Computed values

r2SCAN+rVV10 predicts that a substitutional Al impurity at the vanadium site (site 1 of 2) in V2WTaS8 (No. 25) (1 out of 4) (remark: doubtful) has a cell spin magnetic moment of 3.279 μB.
r²SCAN gives a substitutional Cd impurity at the Cu site in CuYF6 (No. 148) (1 out of 4) a cell spin magnetic moment of 7 μB and a maximum local spin moment of 1.269 μB.
PBEsol+SOC gives a substitutional Co impurity at the B site in chalcopyrite CuBS2 (1 out of 10) (remark: doubtful: the moment doesn't fit the electron count, so bands are partly filled on this k-mesh) a cell spin magnetic moment of 2.213 μB, a maximum local spin moment of 1.684 μB and a magnitude of the largest atomic orbital magnetic moment of 0.094 μB.
LDA+U gives In substituting for Zr in ZrV2O7 (Pa-3) (1 in 4) a cell spin magnetic moment of 0.996 μB and a maximum local spin moment of 0.067 μB.
DD-RSH-CAM predicts that a neutral As monovacancy (site 2 of 6) in Al3GaIn2As6 (No. 156) (periodic cell with 36 atoms) (remark: doubtful) has a cell spin magnetic moment of 1 μB.
GGA-PBEsol predicts that C substituting for O (next to 2 Ni and 1 W) in NiWO4 (P2/c) (1 in 16) (remark: not the ground state) has a cell spin magnetic moment of 6 μB and a maximum local spin moment of 1.477 μB.
SCAN predicts that a substitutional S impurity at the O site (site 2 of 3) in AlFeLi2O4 (No. 31) (1 out of 16) has a cell spin magnetic moment of 20 μB and a maximum local spin moment of 4.057 μB.
PBEsol+D3 predicts that a neutral Sr monovacancy (site 3 of 3) in Ga3Sr3N5 (No. 2) (periodic cell with 44 atoms) has a cell spin magnetic moment of 1.986 μB and a maximum local spin moment of 0.553 μB.
DFT-LDA gives a substitutional N impurity at the O site (6-fold site) in Ca4O3F2 (No. 12) (1 out of 9) a cell spin magnetic moment of 1 μB and a maximum local spin moment of 0.808 μB.
DFT-LDA predicts that a neutral O interstitial in KMnF4 (P21/c) (24-atom cell) has a cell spin magnetic moment of 16 μB and a maximum local spin moment of 3.601 μB.
r2SCAN+rVV10 gives Se substituting for I (site 3 of 3) in W2O3I4 (P-1) (1 in 16) (remark: doubtful: the moment doesn't fit the electron count, so bands are partly filled on this k-mesh) a cell spin magnetic moment of 0.889 μB and a maximum local spin moment of 0.181 μB.
HSE predicts that a neutral Bi monovacancy in cubic tripotassium bismuthide (periodic cell with 32 atoms) has a cell spin magnetic moment of 1 μB and a maximum local spin moment of 0.012 μB.
PBEsol+SOC gives a substitutional Sn impurity at the Si site in copper(II) metasilicate (No. 51) (25% Sn doping) (remark: not the ground state) a cell spin magnetic moment of 3.993 μB, a maximum local spin moment of 0.620 μB and a magnitude of the largest atomic orbital magnetic moment of 0.056 μB.
r2SCAN+rVV10 gives a substitutional Se impurity at the Nb site in Nb2SrBa3O9 (No. 164) (1 out of 4) a cell spin magnetic moment of 1 μB and a maximum local spin moment of 0.175 μB.
TASK predicts that As substituting for O (site 3 of 4) in Li2B4O7 (I41cd) (1 in 28) has a cell spin magnetic moment of 0.998 μB and a maximum local spin moment of 0.421 μB.
r²SCAN predicts that neutral Sb on the Te site (6-fold site) in a sheet of Bi2Sb2Se3Te3 (periodic cell with 20 atoms) has a cell spin magnetic moment of 1 μB and a maximum local spin moment of 0.231 μB.
r²SCAN predicts that a substitutional S impurity at the N site in InTi3N (No. 166) (1 out of 7) (remark: doubtful: the cells may be in different spin or electronic states, so their differences needn't come from the stated change) has a cell spin magnetic moment of 11.09 μB.
r2SCAN+D3(BJ)-ATM predicts that V substituting for Hg (site 5 of 7) in Hg7Se2Te5 (P1) (1 in 14) (remark: doubtful: the moment doesn't fit the electron count, so bands are partly filled on this k-mesh) has a cell spin magnetic moment of 2.889 μB and a maximum local spin moment of 2.411 μB.
B3PW91 gives a substitutional Bi impurity at the S site (5-fold site) in AgLaBaS3 (No. 63) (1 out of 18) a cell spin magnetic moment of 1 μB and a maximum local spin moment of 0.337 μB.
HSE gives a substitutional Cd impurity at the Ag site (3-fold site) in Ag3RuCa2O6 (No. 12) (1 out of 9) (remark: not the ground state) a cell spin magnetic moment of 8 μB and a maximum local spin moment of 2.167 μB.
PBEsol+SOC gives a substitutional Se impurity at the Br site in Cs3Cl2Br (No. 164) (1 out of 4) a cell spin magnetic moment of 1.001 μB, a maximum local spin moment of 0.484 μB and a magnitude of the largest atomic orbital magnetic moment of 0.435 μB.
DFT-LDA predicts that a substitutional As impurity at the Se site in Cd2GeSe4 (No. 82) (1 out of 20) has a cell spin magnetic moment of 1 μB and a maximum local spin moment of 0.700 μB.
r²SCAN gives a neutral Co monovacancy (site 3 of 4) in Co8WTa3 (No. 156) (periodic cell with 36 atoms) (remark: doubtful) a cell spin magnetic moment of 35.43 μB.
r2SCAN+D3(BJ) gives a substitutional Cl impurity at the Se site (site 1 of 2) in CuSe2Br (No. 14) (1 out of 16) a cell spin magnetic moment of 1 μB and a maximum local spin moment of 0.239 μB.